Computed values

Crystal	Space group	Method	Formation energy [eV per atom]	measured
BiCuO2	P21/m, #11	r2SCAN+U	-1.05	-
Bi4As3Te	Pm	r2SCAN+rVV10	-0.02	-
MgO2	P-6m2	r²SCAN	-1.63	MgO2 (Pa-3): formation enthalpy -148.9 kcal/mol (298 K)
As2CsInZn	Pnma, #62	HSE06+D3	-0.47	-
BaBiCs3Te3Zr	P21/c, #14	r²SCAN	-1.20	-
Al4Be20Co4RuSi	R3m, #160	r²SCAN	-0.34	-
FeMoO3	R-3	r2SCAN+U	-1.81	-
K2O11Ti5	C2/m, #12	r2SCAN+U	-3.12	-
NaYMgF6	P3	r²SCAN	-3.89	-
AlSb2O6	P42/mnm	r²SCAN	-1.89	-
In3Ta2O6	C2/m	r2SCAN+rVV10	-2.24	-
ScHf3C4	Pm-3m	r²SCAN	-0.92	-
CaCo2O4	P2/m	r2SCAN+rVV10	-1.92	-
AlBe2O6V	P-1, #2	r²SCAN	-2.81	-
Ga2O7Si2	P21/c, #14	HSE	-2.45	-
LaMg2Pd	Cmcm, #63	r²SCAN	-0.54	-
AsGaInTe	R3m, #160	r²SCAN	-0.22	-
AgAlZn2	Pmm2, #25	r²SCAN	0.01	-
Be3SiO5	P-1	r²SCAN	-2.93	-
C8Hf5Ta7	R3m, #160	r²SCAN	-0.86	-
Be3LiNi4	Im-3m, #229	r²SCAN	-0.31	-
Cs2SnTe3	P21/c, #14	r2SCAN+rVV10	-0.87	-
Mg3O4Ti	Pm-3m, #221	r²SCAN	-2.75	-
In3N5SnZn	P21, #4	r2SCAN+rVV10	-0.14	-